MACE-MPA-0 (machine-learned potential) gives MgZn2In2O6 [#160] (remark: without LO-TO splitting) a highest phonon wavenumber at q = 0 (without LO–TO splitting) of 654 1/cm. PET-MAD-S 1.6 (machine-learned potential) predicts that In6P2As3Sb [#156] (remark: without LO-TO splitting) has a highest phonon wavenumber at q = 0 (without LO–TO splitting) of 315 1/cm. DFT-PBEsol gives Rb2HOCl [#11] (remark: without LO-TO splitting) a highest phonon wavenumber at q = 0 (without LO–TO splitting) of 3651 1/cm. DFT-HSE06 predicts that YMnPb [#194] (using the ScMnPb cell parameters) (remark: doubtful; without LO-TO splitting) has a highest phonon wavenumber at q = 0 (without LO–TO splitting) of 203 1/cm. DFT-r2SCAN gives stannite-type Cu2HgSiTe4 (+1.6% [100] uniaxial strain, lateral dimensions fixed) (remark: without LO-TO splitting) a highest phonon wavenumber at q = 0 (without LO–TO splitting) of 342 1/cm. SevenNet-l3i5 (machine-learned potential) predicts that Hf5Cd [P4/mmm] (+2% uniaxial strain along [100], other dimensions held) (remark: without LO-TO splitting) has a highest phonon wavenumber at q = 0 (without LO–TO splitting) of 125 1/cm. optPBE-vdW predicts that WMoSe4 [#8] (at a pressure of 6 GPa) (remark: without LO-TO splitting) has a highest phonon wavenumber at q = 0 (without LO–TO splitting) of 333 1/cm. DFT-r2SCAN predicts that Cd2HgS2Te [#44] (remark: without LO-TO splitting) has a highest phonon wavenumber at q = 0 (without LO–TO splitting) of 271 1/cm. r2SCAN+D3(BJ) predicts that SrHfP2O8 [#164] (remark: without LO-TO splitting) has a highest phonon wavenumber at q = 0 (without LO–TO splitting) of 1222 1/cm. DFT-r2SCAN gives Li2MgGeTe4 [#82] (biaxial ε_∥ = +1%, (001) plane) (remark: without LO-TO splitting) a highest phonon wavenumber at q = 0 (without LO–TO splitting) of 325 1/cm. DFT-PBEsol predicts that InAl2BN4 [#111] (at a pressure of 10 GPa) (remark: without LO-TO splitting) has a highest phonon wavenumber at q = 0 (without LO–TO splitting) of 767 1/cm. GAM gives Ga3AlAs2Sb2 [#160] ([1-100] axis strained uniaxially by +1%) (remark: without LO-TO splitting) a highest phonon wavenumber at q = 0 (without LO–TO splitting) of 327 1/cm.